| Formula | Symmetry | Functional | Ionization energy [eV] |
|---|---|---|---|
| MgHgSe₂(010) | Pmn2₁, no. 31 | r2SCAN | 6.0 |